| formula | system | functional | remark | result |
|---|---|---|---|---|
| m-hafnia | Hf-site In next to Hf-site Y, -1 charge state, S = 1/2, symmetry close to C1 | DD-PBE0 on HSE06 geometries | this charge is never the stable one | total net spin on hafnium atoms -0.03 electrons; total net spin on indium atoms 0.00 electrons; total net spin on oxygen atoms 1.03 electrons; total net spin on yttrium atoms 0.00 electrons |
| α-cristobalite SiO$_{2}$(101) with 4.9 single silanols per nm², after adding 2.5 HF per nm² | one impact of a neutral 25 eV Ar atom, θ = 0° from the surface normal, impact parameter b = 1.30 Å (O, depth 1.1 Å) and 0.26 Å (Si, depth 2.1 Å), T$_{slab}$ = 0 K, depth = 0 at the topmost host atom, negative above | r2SCAN molecular dynamics | one trajectory, not a mean | change in potential energy ΔU at t = 1.2 fs 0.00 eV; change in potential energy ΔU at t = 7.1 fs 0.04 eV; change in potential energy ΔU at t = 13 fs 0.18 eV; change in potential energy ΔU at t = 18.9 fs 0.39 eV; change in potential energy ΔU at t = 24.9 fs 0.95 eV; change in potential energy ΔU at t = 30.9 fs 3.88 eV |